First-principles data

RS-DDH predicts that AgCdLiSe4Si in I-4, #82 has an onset of strong absorption (10 per μm) of 3.266 eV, a reflectance at 589 nm of 19.65 %, a refractive index at 589 nm of 2.593, an extinction coefficient at 589 nm of 0.002, a refractive index at 193 nm of 2.236 and an extinction coefficient at 193 nm of 1.429.
GW (G0W0 from HSE06) predicts that orthorhombic bismuth metasilicate in Cmc2_1, #36 has an onset of strong absorption (10 per μm) of 5.836 eV, a reflectance at 589 nm of 12.39 %, a refractive index at 589 nm of 2.087, an extinction coefficient at 589 nm of 0.000, a refractive index at 193 nm of 3.344 and an extinction coefficient at 193 nm of 0.986.